Simulation summary

formula & system & functional & remark & log10 of an upper bound on the high-pressure rate constant in s⁻¹ (200 °C) & log10 of an upper bound on the high-pressure rate constant in s⁻¹ (300 °C) & log10 of an upper bound on the high-pressure rate constant in s⁻¹ (400 °C) \\
\hline
gas-phase reaction Ti(SiH3)(NMe2)3 → Ti(SiH3)(NMe2)2 + NMe2 & - & a collision-limit estimate on ωB97M(2)//PBE0-D3(BJ) & not checked against measurements & -19.7 & -12.6 & -7.6 \\
gas-phase reaction AlH2(hmds) → AlH2 + hmds & hmds: bis(trimethylsilyl)amido & a collision-limit estimate on ωB97M(2)//PBE0-D3(BJ) & not checked against measurements & -32.6 & -23.5 & -17.2 \\
the gas-phase reaction GePhCl3 → GeCl3 + Ph & - & a collision-limit estimate on PBE0-D3(BJ) & not checked against measurements & -19.4 & -12.6 & -7.8 \\
gas-phase reaction PbF4 → PbF3 + F & - & a collision-limit estimate on PBE0-D3(BJ) & not checked against measurements & -13.7 & -8.2 & -4.4 \\
gas-phase reaction Al(vinyl)Cl2 → AlCl2 + vinyl & - & a collision-limit estimate on PBE0-D3(BJ) & not checked against measurements & -21.6 & -14.5 & -9.6 \\
gas-phase reaction SeHI → SeH + I & - & a collision-limit estimate on ωB97M-V//PBE0-D3(BJ) & not checked against measurements; spin-orbit coupling is treated only roughly & -1.9 & 1.0 & 3.1 \\
gas-phase reaction BCl2(NEt2) → BCl(NEt2) + Cl & - & a collision-limit estimate on r2SCAN-D4//PBE0-D3(BJ) & not checked against measurements & -36.1 & -26.7 & -20.1 \\
gas-phase reaction SeH(OEt) → SeH + OEt & - & a collision-limit estimate on ωB97M(2)//PBE0-D3(BJ) & not checked against measurements & -6.3 & -2.1 & 0.9 \\
gas-phase reaction BiCl2(NHMe) → BiCl2 + NHMe & - & a collision-limit estimate on ωB97M-V//PBE0-D3(BJ) & not checked against measurements & -3.8 & 0.2 & 2.9 \\
gas-phase reaction [InMe2I]2 → 2 InMe2I & - & a collision-limit estimate on ωB97M-V//PBE0-D3(BJ) & not checked against measurements & 6.5 & 8.7 & 10.3 \\
gas-phase reaction MnCp(CO)2(OH2) → MnCp(CO)(OH2) + CO & - & a collision-limit estimate on r2SCAN-D4//PBE0-D3(BJ) & not checked against measurements; a ground state's spin is unsure & -2.6 & 1.6 & 4.5 \\
gas-phase reaction Ta(CH2SiMe3)Cl4 → TaCl4 + CH2SiMe3 & - & a collision-limit estimate on ωB97M(2)//PBE0-D3(BJ) & not checked against measurements & -7.4 & -2.4 & 1.0 \\
gas-phase reaction TaCl5(NH3) → TaCl5 + NH3 & - & a collision-limit estimate on ωB97M-V//PBE0-D3(BJ) & not checked against measurements & 4.9 & 7.1 & 8.7 \\
gas-phase reaction HfMe → Hf + Me & - & a collision-limit estimate on PBE0-D3(BJ) & not checked against measurements; spin-orbit coupling is treated only roughly & -13.5 & -8.5 & -4.9 \\
the gas-phase reaction SI → S + I & - & a collision-limit estimate on PBE0-D3(BJ) & not checked against measurements; spin-orbit coupling is treated only roughly & -10.3 & -5.9 & -2.8 \\
gas-phase reaction Cu(acac)2 → Cu(acac) + acac & acac: acetylacetonato & a collision-limit estimate on r2SCAN-D4//PBE0-D3(BJ) & not checked against measurements & -16.0 & -9.6 & -5.1 \\
gas-phase reaction Mo(OMe)6 → Mo(OMe)5 + OMe & - & a collision-limit estimate on r2SCAN-D4//PBE0-D3(BJ) & not checked against measurements & -7.2 & -2.4 & 0.9 \\
gas-phase reaction Ta(OH)5 → Ta(OH)4 + OH & - & a collision-limit estimate on CCSD(T)//PBE0-D3(BJ) & not checked against measurements & -34.1 & -24.9 & -18.5 \\
gas-phase reaction V(NtBu)Cl3 → V(NtBu)Cl2 + Cl & - & a collision-limit estimate on PBE0-D3(BJ) & not checked against measurements & -18.7 & -12.3 & -7.8 \\
gas-phase reaction Fe(tfac)2 → Fe(tfac) + tfac & tfac: trifluoroacetylacetonato & a collision-limit estimate on PBE0-D3(BJ) & not checked against measurements; a ground state's spin is unsure & -34.4 & -24.8 & -18.0 \\
gas-phase reaction GaCl2(OPh) → GaCl2 + OPh & - & a collision-limit estimate on r2SCAN-D4//PBE0-D3(BJ) & not checked against measurements & -10.1 & -5.0 & -1.4 \\
gas-phase reaction SiH2Me2 → SiH2Me + Me & - & a collision-limit estimate on PBE0-D3(BJ) & not checked against measurements & -21.4 & -14.4 & -9.5 \\
the gas-phase reaction TeH(iPr) → TeH + iPr & - & a collision-limit estimate on ωB97M-V//PBE0-D3(BJ) & not checked against measurements; spin-orbit coupling is treated only roughly & -3.9 & -0.2 & 2.5 \\
gas-phase reaction Sc(OtBu)3 → Sc(OtBu)2 + OtBu & - & a collision-limit estimate on ωB97M-V//PBE0-D3(BJ) & not checked against measurements & -34.4 & -25.1 & -18.6 \\
gas-phase reaction InBr3(SMe2) → InBr3 + Me2S & - & a collision-limit estimate on PBE0-D3(BJ) & not checked against measurements & 6.2 & 8.3 & 9.8 \\
the gas-phase reaction NbCl5(NH2Me) → NbCl5 + MeNH2 & - & a collision-limit estimate on ωB97M-V//PBE0-D3(BJ) & not checked against measurements & 4.8 & 7.1 & 8.7 \\
the gas-phase reaction MoCp(CO)2(NO) → MoCp(CO)2 + NO & - & a collision-limit estimate on r2SCAN-D4//PBE0-D3(BJ) & not checked against measurements; a ground state's spin is unsure & -21.8 & -14.6 & -9.6 \\
the gas-phase reaction VI3 → VI2 + I & - & a collision-limit estimate on r2SCAN-D4//PBE0-D3(BJ) & not checked against measurements & -9.0 & -4.7 & -1.6 \\
gas-phase reaction Fe(C4H6)(CO)3 → Fe(C4H6)(CO)2 + CO & C4H6: butadiene & a collision-limit estimate on CCSD(T)//PBE0-D3(BJ) & not checked against measurements; a ground state's spin is unsure; a large T1 diagnostic & -2.8 & 1.1 & 3.8 \\
gas-phase reaction CoI(CO)4 → CoI(CO)3 + CO & - & a collision-limit estimate on r2SCAN-D4//PBE0-D3(BJ) & not checked against measurements; a ground state's spin is unsure & 9.2 & 10.9 & 12.1 \\
gas-phase reaction ZrBr(NMe2)3 → Zr(NMe2)3 + Br & - & a collision-limit estimate on ωB97M-V//PBE0-D3(BJ) & not checked against measurements & -33.7 & -24.8 & -18.6 \\
gas-phase reaction ZrCp2(OMe)2 → ZrCp2(OMe) + OMe & - & a collision-limit estimate on r2SCAN-D4//PBE0-D3(BJ) & not checked against measurements & -22.2 & -15.0 & -10.0 \\